Computed values

When neutral Caᵢ in Al1 Au1 Ca1 Sr1 [Amm2, orthorhombic] (pure-element reservoirs, 24-atom supercell) is calculated with MACE-MPA-0 (machine-learned potential), the E_f is 1.66 eV.